Computed values

With revPBE+D3(BJ), we obtain for NaCl-type NaBr an electron effective mass of 0.33 m_e.